1. Bi8Al3Ga5 in R3m, no. 160: r²SCAN ρ 6.789 g/cm³, mean distance to the closest neighbouring atom 2.751 angstrom, a-axis lattice constant 4.505 angstrom, unit cell dimension c 87.71 angstrom, mean Bi-site bond distance (CN = 4) 2.753 angstrom
2. IrNbPb2O6 in Fm-3m, no. 225: GGA-PBEsol ρ 10.42 g/cm³, mean distance to the closest neighbouring atom 2.150 angstrom, a-axis lattice constant 7.975 angstrom, mean Pb-site bond distance (CN = 12) 2.820 angstrom
3. RuLiSi2O6 in R3, no. 146: HSE ρ 5.136 g/cm³, mean distance to the closest neighbouring atom 1.796 angstrom, a-axis lattice constant 4.823 angstrom, unit cell dimension c 12.53 angstrom, mean Ru-site bond distance (CN = 6) 2.017 angstrom
4. Hf3PdO in Cmcm: r²SCAN ρ 13.32 g/cm³, mean distance to the closest neighbouring atom 2.363 angstrom, a-axis lattice constant 3.333 angstrom, b 11.06 angstrom, unit cell dimension c 8.901 angstrom, mean Pd-site bond distance (CN = 6) 2.745 angstrom